compound	space group	system	theory	remark	result
amorphous gallium zinc oxide with an atomic Ga:Zn ratio of 1:2	-	O atom (bonded to 5 Zn; to 4 Zn without the defect; 3.20 Å from the defect) at interstitial H (charge +1; as a hydroxyl; nearest metals Zn at 2.4 Å, Zn at 2.5 Å, Ga at 2.6 Å, Zn at 2.7 Å and Ga at 3.4 Å)	LAK on r2SCAN geometries	such values missed their lab check; a learned potential made the glass; includes a lasting rearrangement of the glass	¹⁷O C_Q 1.66 MHz
Si0.5Ge0.5(100)-(2×1), with one H on each dimer atom, then modified (added HF: 2.4 per nm²)	-	recoil ejection of F from the surface, kick along the outward normal to the F atom, which has 1 F-Si bond to the surface and is outermost, 1.22 nm² cell at 0 K	RPBE on r2SCAN geometries	not checked against measurements	energy required to fully detach neutral F without re-optimisation of any atomic positions 6.38 eV
bixbyite In2O3	Ia-3	Ga_{In}-F_{i} pair, in its lowest form at each charge	DD-r2SCAN	not checked against measurements	relaxation volume of the defect with charge 0 -0.6 Å3
the reaction MoO2F2* → MoOF2* + O* on Mo(110) precovered with 10.7 F per nm²	-	1.12 nm² cell	harmonic transition-state theory on r2SCAN+rVV10//rev-vdW-DF2	the same calculation in rev-vdW-DF2 missed its lab check on clean surfaces' barriers; the layer has a lower arrangement that the search missed; the layer rearranges into a higher form than its reference, and a lower one may exist; only an estimate, as no saddle converged; may be too fast, as any rise to the separated fragments isn't counted	common logarithm of the reaction probability per surface collision from the gas phase at 300 °C, layer blocking not included 0.0
post-reaction complex of the ligand exchange AlH(CH3)2 + SiF4 → AlH(CH3)F + SiF3CH3 in the gas phase	-	singlet	PW6B95-D3(BJ)//ωB97X-D3(BJ)	not checked against measurements	ΔH(298 K) relative to separated reactants -113.8 kJ/mol
adsorbed CCHCHCHCC on tetragonal WSi2(112) (Si termination, Si precoverage 14.5 nm⁻²)	-	1.24 nm² cell	RPBE//rev-vdW-DF2	the same calculation in rev-vdW-DF2 missed its lab check on clean surfaces; the surface itself rearranges; the layer rearranges into a higher form than its reference, and a lower one may exist; the search may have missed a lower arrangement of the layer; the clean surface was searched harder than the layer	ΔE_ads relative to the clean surface (positive = weaker adsorption) 0.02 eV
low-cristobalite SiO2(101) (single-silanol coverage: 4.9 nm⁻²)	-	band of the C-C stretch of CH3 bonded to C (mixed with the rock of CH3 bonded to C; the higher in wavenumber of 2 such; 3 modes per cell) at the reacting site after the step O-H* + Hf(OiPr)4 → O-Hf(OiPr)3* + iPrOH, 1.6 nm² cell	GGA-PBEsol	not checked against measurements; another conformer than in r2SCAN+rVV10; the product may have lower forms	absolute IR intensity A per cell (E-field perpendicular to the surface) 11 km/mol
a-InGaZnO (In:Ga:Zn = 1:3:2)	-	nearest metal to an H on metal at an O vacancy holding one H (charge +1)	r2SCAN ΔSCF	not checked against measurements; a learned potential made the glass; without the cell's charged background, about 0.2 eV higher per unit of positive charge; some sites include a lasting rearrangement of the glass	mean Ga 2p core-level binding-energy shift over 18 Ga sites (relative to the Ga mean in the defect-free film) 0.34 eV; Ga 2p XPS binding-energy shift from the element's average in the defect-free film (lowest of 18 sites occupied by Ga) -0.02 eV; Ga 2p core-level binding energy shift relative to the Ga average in the defect-free film (maximum over 18 sites where the atom is Ga) 0.75 eV; mean Ga 2p binding-energy shift of the 14 sites coordinated by 3 O and 1 H, referenced to the mean for Ga in the defect-free film 0.34 eV
aqueous [Hg(C10H12N2O8)(H2O)]²⁻	-	capped trigonal prismatic, singlet, ligand bound by 2 amine N and 4 carboxyl O; ligand, in any protonation state: ethylenediaminetetraacetate	B3LYP-D4/C-PCM with 12 explicit outer waters	-	mean length of the Hg–N bonds to the ligand's amine donors 2.434 Å; average Hg–O(carboxyl) bond length 2.598 Å; d_avg(Hg–OH₂) 2.287 Å; hydrogen-bond number N_HB (donor: solute, acceptor: outer waters) 2; n_HB accepted from outer-shell waters 11
extra O atom at an interstitial site near the amorphous La2O3/amorphous SiO2 interface	-	5.3 Å into the amorphous La2O3 from interface 1, bonded to 3 La + 1 O at charge +2, bonded to 4 La at charge -2	HSE	one site in one model	total spin magnetisation in charge state +2 0.00 μB; minimum bond length at the O atom (O–O bond), charge state +2 1.459 Å; partial charge of the oxygen atom from intrinsic atomic orbitals, charge state +2 -0.40 e
the gas-phase protolysis Co(acac)2 + HI → Co(acac)I + Hacac	-	Hacac: acetylacetone (enol), acac: acetylacetonate	r2SCAN-D4//ωB97X-D3(BJ)	the same calculation in ωB97M-V missed its lab check on activation energies; the saddle lies below the separated products	ΔH‡(298 K) from separated reactants on the quartet surface -15.0 kJ/mol
reaction hfac* + HI* → Hhfac* + I* on Cu(111)	-	Hhfac: hexafluoroacetylacetone (enol), hfac: hexafluoroacetylacetonate	harmonic transition-state theory on rev-vdW-DF2	this method missed its lab check on barriers; the path may rise further; only an estimate, as no saddle converged	log₁₀(k_1/s⁻¹), forward step, per site with θ = 1 for each adsorbed reactant, T = 200 °C 11.0; log₁₀(k_1/s⁻¹), forward step, per site with θ = 1 for each adsorbed reactant, T = 300 °C 11.2; log₁₀(k_1/s⁻¹), forward step, per site with θ = 1 for each adsorbed reactant, T = 400 °C 11.4; log10 k_b (s⁻¹ per site, unit coverages) at 300 °C 0.6
(110) face of W carrying half a monolayer of O adatoms in threefold hollows with 2×1 periodicity, following adsorptive uptake of 10.6 F per nm²	-	reaction HF(g) → F(surface) + 1/2 H2(g), 1.13 nm² cell	rev-vdW-DF2//r2SCAN+rVV10	r2SCAN+rVV10 missed its lab check; a rebuilt layer, which a real surface needn't reach	mean energy change of the reaction on going from zero to this coverage -0.78 eV
trigonal SnS2	P-3m1	1T polytype, in tension along [10-10], other stresses relaxed	optB88-vdW	past the first instability in r2SCAN+rVV10	σ_true at 15% tensile strain 9.18 GPa; σ_true at 17.5% tensile strain 9.35 GPa; σ_true at 20% tensile strain 9.06 GPa
GaN (wurtzite), Li content 4.17% and Ti content 8.33% of cation sites	-	stress-free, one quasi-random Ga42Ti4Li2N48 cell, lowest unconstrained path found for polarization reversal in 48 formula units	GGA-PBEsol	not checked against measurements	ΔE_sw (switching barrier) 86.6 meV per formula unit
cubic Y2O3	Ia-3	K_{i} migration, path: the lowest for long-range travel, charge +1	HSE	not checked against measurements	E_mig 1.55 eV; migration volume ΔV_m = ∂E_m/∂P 5.2 Å3; dE_m/dε for in-plane biaxial strain, (001) plane (ε > 0 in tension, min. over orientations) -119 meV/%; dE_m/dε for in-plane biaxial strain, (001) plane (ε > 0 in tension, max. over orientations) -3 meV/%; smallest signed change in migration barrier per unit tensile strain over all orientations, uniaxial stress along [110] -94 meV/%; maximum strain derivative of the migration barrier over orientations, uniaxial stress along [110] (tensile strain positive) 65 meV/%
cubic BN	-	Ni_{B}, charge -1, spin 1, about Cs symmetry, nucleus: B with 4 N at 1.50 to 1.58 Å, 2.64 Å from the atom with the most spin, mean of 2 alike	HSE	in a test radical the isotropic part was over 25% off the all-electron value	smallest-magnitude ¹¹B A-tensor principal component 0.21 MHz; intermediate-magnitude principal value of the ¹¹B hyperfine tensor -3.30 MHz; boron-11 HFC principal value (largest in magnitude) -3.42 MHz; part of the ¹¹B hyperfine constant a_iso due to core-electron spin polarization 0.16 MHz
Pca21 ZrO2 with Se replacing 3.12% of the anions	-	stress-free, Zr32O62Se2 cell	HSE	-	⟨ε^S⟩, static relative permittivity 27.3; static k value along the long a-axis at fixed strain 23.2; static relative permittivity ε_r along the b axis at constant strain 27.9; ε_33^S (static, polar axis c) 30.8
reaction Rh(EtCp)(CO)2* → Rh(EtCp)(CO)* + CO* on Rh(111) precovered with 10.2 H per nm²	-	1.57 nm² cell	rev-vdW-DF2	this method missed its lab check on clean surfaces' barriers	activation energy from the adsorbed reactant 0.02 eV; transition-state energy referenced to the vapour-phase reactant -3.09 eV; change in transition-state energy from the clean surface, with both energies relative to the gas 0.24 eV
cubic Ni3Al	Pm-3m	S_{i} migration	PBEsol + harmonic transition-state theory on rescaled r2SCAN geometries and vibrations	not checked against measurements; run without spin, though r2SCAN would give the crystal moments; most of the impurity would be trapped at vacancies, so a measured diffusivity would be lower	log₁₀[D(100 °C)/(m² s⁻¹)] -30.5; log₁₀[D(400 °C)/(m² s⁻¹)] -19.2; log₁₀[D(800 °C)/(m² s⁻¹)] -13.9; Arrhenius activation energy E_a of diffusion at 400 °C 1.88 eV; common logarithm of the diffusion frequency factor D₀ in m²/s at 400 °C -5.1
the aqueous cleavage of the Sc-O bond of ScF2(H2O)-OSc(OH)2(H2O) (a cluster model of Sc2O3) by HF2⁻	-	3 further explicit waters, etchant at 1 mol/L, a path on which the metal first binds the new group	ωB97M-V/SMD//B3LYP-D4	this method missed its lab check; the metal has fewer neighbors than in many solids, so may react far more easily than its film; the metal may hold too few waters; ωB97M-V's barriers on metals are below measured ones; forms with a further bridge, which can be much lower, were left out	maximum Gibbs energy rise from the reactants or any minimum to a later transition state at 25 °C 38.7 kJ/mol; base-10 logarithm of the per-bond Eyring rate in s⁻¹ at 25 °C and an etchant concentration of 1 mol L⁻¹ 6.0
(CH3)3CNH2 on the cymene-covered Ru(0001) surface (0.6 cymene nm⁻²)	-	1.59 nm² cell, cymene: p-cymene	rev-vdW-DF2	-	shortest N–Ru bond length between adsorbate and surface 2.24 Å; longest carbon-carbon bond length in the adsorbate 1.54 Å; C–N bond length in the adsorbate 1.51 Å
wurtzite AlN	P63mc	Ti on Al's site next to Zn on Al's site, charge +1, spin 1/2, about Cs symmetry, nucleus: N with 4 Al at 1.89 to 1.90 Å, 2.93 Å from the atom with the most spin, mean of 2 alike	HSE	-	isotropic hyperfine parameter A_iso of ¹⁴N 2.44 MHz; nitrogen-14 anisotropic hyperfine parameter (A∥ − a)/2 2.50 MHz; ¹⁴N quadrupole coupling constant e²qQ/h 0.29 MHz; asymmetry parameter η 0.23; spin density integrated over the atom's Voronoi cell 0.044 electrons; s-projected spin magnetization within the atom's PAW sphere 0.002 electrons
amorphous In-Ga oxide (In:Ga = 1:5)	-	O atom (bonded to 1 In and 2 Ga; 3.72 Å from the defect) at an O vacancy with one H 3.0 Å away (charge -1; as H on metal; the missing O was bonded to 3 Ga; the metals nearest to the vacant site are Ga at 1.4 Å, Ga at 1.7 Å, Ga at 2.2 Å, Ga at 3.5 Å and Ga at 3.5 Å)	r²SCAN	not checked against measurements; a learned potential made the glass; metals trap two of the electrons, and in HSE06 such forms are almost never as stable as charge +1; includes a lasting rearrangement of the glass; without the cell's charged background, about 0.2 eV higher per unit of positive charge; with the core hole its sign may differ	O 1s binding energy shift in the initial-state approximation, relative to the O mean in the pristine film -0.39 eV; initial-state chemical shift of the O 1s XPS binding energy from the same atom's defect-free value -0.02 eV